{"formula": "AgBi3O2(PO4)2", "sg": "No. 1", "case": "O self-interstitial (O_i)", "xc": "HSE06", "remark": "further charges may be stable", "(0/1−) defect level above the top of the valence band [eV]": 1.32, "(0/1−) defect level below the bottom of the conduction band [eV]": 2.40, "(1−/2−) defect level above the top of the valence band [eV]": 1.49, "(1−/2−) defect level below the bottom of the conduction band [eV]": 2.23}